Calculated properties

α-PbO2-type MnF₂, cobalt-for-manganese substitution (CoMn), 1 out of 8 by DFT (r2SCAN) => lattice parameter a 4.870 Å, b-axis length 5.808 Å, unit-cell edge length c 5.348 Å, average bond length at the dopant site (6 nearest neighbors) 2.054 Å, relative change in volume per atom -1.161 %
tetragonal MgZrRh (100) (P4/nmm), d_slab = 6.5 Å by DFT (r2SCAN) => calculated energy gap 0.00 eV
zinc blende ZnSe, zirconium-for-zinc substitution (ZrZn), 1 out of 16 by hybrid DFT (HSE06) => calculated maximum gap around the Fermi energy 2.189 eV, calculated energy separation between the highest filled and lowest empty states 0.189 eV, net spin magnetization integrated over the cell 2 μ_B, maximum local spin moment 1.211 μ_B; vs experiment: undoped ZnSe (F-43m): band gap 2.7 eV (bulk)
Ti4C2GeSn (P-6m2), (11-20) surface, 6.2 Å film by hybrid DFT (HSE06) (remark: doubtful: it includes the strain energy of another functional's geometry) => specific surface energy 2.37 J m-2
pseudobrookite Sc₂TiO₅ (001), d_slab = 15.0 Å by DFT-LDA => electron affinity 4.41 eV
tetragonal Co₄Cu (101) (I4/m), d_slab = 8.9 Å by DFT (PBEsol) => DOS near EF (about ±0.2 eV) 1.132 states/eV per atom, near-EF spin polarization -71.66 %, maximum local spin moment 1.890 μ_B
trigonal CsScCdBr₆ (112̄0) (P312), d_slab = 10.5 Å by hybrid DFT (HSE06) => calculated energy gap 4.19 eV
monoclinic In₂Al₂As₂PSb (Cm) by DFT (PBEsol) => ΔH_mix relative to In₂Al₂P₃Sb (Cm) and In₂Al₂As₃Sb (Cm) 1.617 meV/atom
tetragonal Mg₁₁InY₁₆Ga₄ (I4/mmm) by hybrid DFT (HSE06) => DOS near EF (about ±0.4 eV) 0.641 states/eV per atom
Pd4CuGaAs (P4/mmm), neutral Ga vacancy, 28-atom cell, from the pure elements by r2SCAN+D3(BJ)-ATM => energy of formation 2.05 eV
Ge9Si (I-4), neutral H interstitial, 40-atom cell by WC => calculated energy separation between the highest filled and lowest empty states 0.000 eV
triclinic Ir₃Co₄ (001) (P1̄), d_slab = 11.6 Å by DFT (PBEsol) => specific surface energy 2.90 J m-2